Computed values

rMS-RPBEl predicts that Al<sub>6</sub>AsSb<sub>5</sub> (space group No. 25) has an E<sub>form</sub> of -0.22 eV per atom.
SevenNet-l3i5 (machine-learned potential) predicts that Ta<sub>2</sub>Mo<sub>3</sub>C<sub>2</sub>N<sub>3</sub> (space group No. 156) has an E<sub>form</sub> of -0.42 eV per atom.